Simulation summary

Task: estimate the r²SCAN result for SmPd5Au4 (space group P4/m).
Answer: r2SCAN resistivity of a square wire of width 8 nm at 300 K 36.2 μΩ cm

Q: What does r2SCAN+U give for Ba2FeK2Nb3O12 (space group R3m)?
A: The compression modulus is 146 GPa.

Task: estimate the r2SCAN+rVV10 result for BaP2Sn2 (space group R-3m).
Answer: rigidity modulus 35 GPa and elastic modulus 84 GPa

Task: estimate the HSE result for Cs3Cu2I2NbTe4 (space group I-42m).
Answer: theoretical Eg 2.3 eV